{"formula": "InP(110) (initially clean) + 2.0 HBr(ads) per nm²", "case": "lateral cell area of 1.47 nm²", "xc": "r2SCAN+rVV10", "remark": "from a provisional projection", "mean Br-In ICOHP for added Br bonded to 1 In [eV]": -5.11, "mean ICOBI per Br–In bond, added Br with 1 In neighbours": 0.84}